Simulation summary

Crystal, Space group, Functional, Remark, Formation energy [eV atom⁻¹]
Nb₂Sn₂S₇Se, "P3m1, No. 156", r²SCAN+D3(BJ), -, -0.70
Lu₂AlSi₂, "Immm, No. 71", SCAN+rVV10, doubtful: it includes the strain energy of another functional's geometry, -0.73